Compound & Case & Method & Result \\
\hline
the gas-phase protolysis Ru(Me-amd)2(CO)2 + HI → Ru(Me-amd)I(CO)2 + HMe-amd & HMe-amd: N,N'-dimethylacetamidine, Me-amd: N,N'-dimethylacetamidinate & ωB97X-D3(BJ) & Ru–N bond distance (reacting bond, first reactant) 2.09 Å; Mayer bond order of the reacting Ru-N bond in the first reactant 1.02; q(Ru) (Hirshfeld, reactant 1) 0.42 e; d(H–I) of the reacting bond in the second reactant 1.61 Å; H-I Mayer BO (reacting bond, reactant 2) 0.99 \\
gas-phase reaction Ru(cyclo[CHCHCHCHN])(EtCp) + Si(NH2)4 → Ru(cyclo[CHCHCHCHN])(NH2) + Si(NH2)3(cyclo[C(CH2CH3)CHCHCHCH]) & second reactant: a molecular model of an amino group; surface modeled: silicon nitride & ωB97X-D3(BJ) & distance between the newly bonded Ru and N atoms in the first product 1.89 Å; Mayer bond order of the new Ru-N bond in the first product 0.96; Hirshfeld charge of Ru in the first product 0.36 e; Si-C bond length in the second product (bond formed by the reaction) 1.92 Å; Si-C Mayer BO (bond formed, product 2) 0.85; partial atomic charge of silicon in the second product (Hirshfeld method) 0.45 e \\